r²SCAN predicts that the (101) surface of BaIrZnGa2 in P4/mmm (ending in half a plane of ZnGa over BaIrGa) has a workfunction of 3.54 eV. r²SCAN predicts that V-phase Sc2AlSi2(310) (terminated by Si over Sc) has a workfunction of 3.90 eV.